DFT results

* Sm on ZnSe(110): r2SCAN interface energy -3.39 J/m^2
* SnP3–6H-SiC(000-1) interface: r2SCAN interface energy 1.61 J/m^2
* Co2Si–Si(111) interface, with Ge segregation: r2SCAN interface energy 0.07 J/m^2
* YSi–CdSe(10-10) interface: r2SCAN interface energy -1.75 J/m^2
* TiSi–N-terminated diamond(111) interface: r2SCAN interface energy 3.73 J/m^2
* Ta2B on SiGe(001): r2SCAN interface energy 0.84 J/m^2
* Ti2N on O-terminated diamond(001): r2SCAN interface energy -4.32 J/m^2
* Zr5Si3–3C-SiC(110) interface: r2SCAN interface energy 2.08 J/m^2
* ZrB2–3C-SiC(001) interface: r2SCAN interface energy 3.00 J/m^2
* Ti–ZnTe(001) interface: r2SCAN interface energy 0.16 J/m^2
* Y3Si5–Si(111) interface, with Ge segregation: r2SCAN interface energy 0.20 J/m^2
* Er3Si5–H-terminated diamond(111) interface: r2SCAN interface energy 0.61 J/m^2
* ErH2–Si(111) interface: r2SCAN interface energy 0.29 J/m^2
* MoSi2 on Si(111), with segregated Pt: r2SCAN interface energy 1.18 J/m^2
* Pd2B–diamond(110) interface: r2SCAN interface energy 4.41 J/m^2
* Li–GaP(110) interface: r2SCAN interface energy -2.48 J/m^2
* MoSi2–CdS(000-1) interface: r2SCAN interface energy 1.57 J/m^2
* Pt2Sn3–CdS(0001) interface: r2SCAN interface energy 0.31 J/m^2
* LaZn4–AlGaN2(0001) interface: r2SCAN interface energy 1.22 J/m^2
* ZrPd3–SiGe(110) interface: r2SCAN interface energy 0.82 J/m^2
* Zn on BP(001): r2SCAN interface energy 0.93 J/m^2
* Sn–GaAs(001) interface: r2SCAN interface energy 0.46 J/m^2
* Pd–GaAs(001) interface: r2SCAN interface energy -1.18 J/m^2
* Pt on CdS(10-10): r2SCAN interface energy 0.75 J/m^2